Computed values

- hafnium(III) nitride (HfN) (P6$_3$/mmc): DFT-LDA (remark: doubtful) mean distance to the nearest neighbour 2.236 Å